Simulation summary

At the PBE level, GeBiSbTe4 (P2, no. 3) shows a shortest distance from Bi to its first shell of neighbours of 2.967 Å and a longest distance from Bi to its first shell of neighbours of 3.464 Å. At the r2SCAN level, Ba2HfPbO6 (P4/mmm, no. 123) (under uniaxial strain of +2.4% in the [001] direction) shows an energy relative to the unstrained cell of 6.072 meV/atom and a uniaxial stress, positive in tension of 5.186 GPa. According to PBE, rutile titanium dioxide (+1.5% biaxial (001) strain at constant perpendicular cell length) (remark: without LO-TO splitting) has a highest zone-center phonon of 741 cm-1. In the lab, unstrained TiO2 (rutile, P42/mnm) shows a highest zone-centre phonon of 826 cm⁻¹ (Raman-active B2g mode). According to PBE, TaNbRu2 (P4/mmm, no. 123) ((001)-plane biaxial strain: +1.5%) has a density of states within about 0.2 eV of the Fermi level of 0.895 states/eV per atom. At the rigid-ion Morse (force field) level, MnZnO2 (P3m1) (-1.5% biaxial strain in the (0001) plane) shows a volume of 13 Å³/atom. At the HSE06@PBE level, boron suboxide (R-3m, no. 166) (under uniaxial strain of -0.8% in the [1-100] direction) shows a calculated smallest direct gap of 2.843 eV. According to PBEsol, scandium tantalate (I-4m2, no. 119) has a static dielectric constant of 31. At the PET-OMat-S (machine-learned potential) level, HfTa2N3 (P-3m1, no. 164) shows a lowest optical phonon at the zone centre (negative if imaginary) of 89.91 cm⁻¹. At the PBEsol level, V4ZnC3 (P63/mmc, no. 194) shows a calculated band gap of 0.0 eV. According to LDA, Ga2AlN3 (P3m1, no. 156) (under uniaxial strain of +1.5% in the [11-20] direction) has a lowest optical phonon at the zone centre (negative if imaginary) of 121.9 cm⁻¹, a mean electronic relative permittivity of 5.286 and a long-wavelength refractive index (mean over directions) of 2.299. At the r2SCAN level, MgCd2ZnTe4 (Cm, no. 8) shows a volume of 33 Å³/atom. According to mBJ, Mg3ZnTe4 (Cmmm, no. 65) has a calculated band gap of 0.8 eV.